| Crystal | Space group | System | Theory | Volume per atom [Å^3/atom] |
|---|---|---|---|---|
| CdSiPBi | I212121 | -1.2% uniaxial strain along [010] | r2SCAN+D4 | 26.3 |